DFT results

| compound | space group | case | theory | remark | result |
|---|---|---|---|---|---|
| tetragonal Ir2InGa | P4/mmm | - | OFR2 | - | electronic density of states near the Fermi level (within about 0.2 eV) 0.311 states/eV per atom; mean Fermi speed 7.766 10⁵ m/s |
| tetragonal AuCu2Zn | I4/mmm | - | PBEsol | - | electronic density of states near the Fermi level (within about 0.2 eV) 0.286 states/eV per atom; mean Fermi speed 11.51 10⁵ m/s; G_VRH 38.28 GPa; Young's modulus E in the Hill approximation 106.1 GPa; c11 180.6 GPa; c12 144.5 GPa |
| D022 WNi3 (100) | - | d_slab = 8.9 Å | HISS+SOC | - | electronic density of states near the Fermi level (within about 0.2 eV) 0.429 states/eV per atom |
| cubic AuBi (110) | Fm-3m | d_slab = 6.2 Å | v2-sregTM | doubtful | electronic density of states near the Fermi level (within about 0.2 eV) 0.408 states/eV per atom |
| BaSrPtSi | - | (11-20) thin film, around 11 Å in thickness, indices relative to the ordered structure's axes, outermost Ba exchanged for La | PBEsol | - | electronic density of states near the Fermi level (within about 0.2 eV) 0.812 states/eV per atom |
| tetragonal Sr2Cu2CoO2S2 (100) | I4/mmm | d_slab = 7.6 Å | LDA | - | electronic density of states near the Fermi level (within about 0.2 eV) 0.438 states/eV per atom; spin polarisation in the vicinity of the Fermi level -79.25 %; maximum local spin moment 2.161 μ_B |
| tetragonal MgLaSn (100) | I4/mmm | d_slab = 9.1 Å | LDA | - | electronic density of states near the Fermi level (within about 0.2 eV) 0.786 states/eV per atom |
| tetragonal BaAl2Sn2 (100) | P4/nmm | d_slab = 7.6 Å | HSE06 | doubtful | electronic density of states near the Fermi level (within about 0.2 eV) 0.290 states/eV per atom |
| tetragonal ZrAu (100) | P4/nmm | d_slab = 12.3 Å | HSE06 | - | electronic density of states near the Fermi level (within about 0.2 eV) 0.517 states/eV per atom |
| Sc3NiAl3Si2 | - | (10-10) thin film, around 11 Å in thickness, indices relative to the ordered structure's axes, outermost Sc exchanged for Mg | r²SCAN | - | electronic density of states near the Fermi level (within about 0.2 eV) 0.418 states/eV per atom |
| tetragonal NbV5W4 (110) | P4/mmm | d_slab = 8.6 Å | HSE06 | - | electronic density of states near the Fermi level (within about 0.2 eV) 0.676 states/eV per atom |
| Ca2Pd2In3 | - | (110) thin film, around 8 Å in thickness, indices relative to the ordered structure's axes | BEEF-vdW | - | electronic density of states near the Fermi level (within about 0.2 eV) 0.527 states/eV per atom |